Simulation summary

Compound  System  Theory  Remark  Result
oxygen vacancy (V_O) in the vicinity of the β-Ga2O3(-201)/amorphous Al2O3 interface  1.1 Å into the β-Ga2O3 from interface 1, at a site bonded to 3 Ga  DFT-HSE06  one site in one model; this method missed its lab check  isotropic hyperfine coupling constant A_iso of the 69Ga nucleus with the most spin density, charge state +1 805.0 MHz
As vacancy in the interfacial region between HfO2 and the Ga-terminated GaAs(001) substrate  7.6 Å into the GaAs from interface 1, the upper cation-terminated (001) face of GaAs against HfO2, at a site bonded to 4 Ga  DFT-HSE06  one site in one model; this method missed its lab check  isotropic hyperfine coupling constant A_iso of the 69Ga nucleus with the most spin density, charge state +2 187.9 MHz
As vacancy near the Al2O3/GaAs(001) interface with As termination  9.4 Å into the GaAs from interface 1, the upper As-terminated (001) face of GaAs against Al2O3, at a site bonded to 4 Ga  DFT-HSE06  one site in one model; this method missed its lab check  isotropic hyperfine coupling constant A_iso of the 69Ga nucleus with the most spin density, charge state 0 1896.4 MHz
near-interface N vacancy complexed with 2 H atoms for Si3N4 on the polar faces of GaN  6.0 Å into the GaN from interface 2, the N face, (000-1), of GaN against Si3N4  DFT-HSE06  one site in one model; this method missed its lab check  isotropic hyperfine coupling constant A_iso of the 69Ga nucleus with the most spin density, charge state 0 898.4 MHz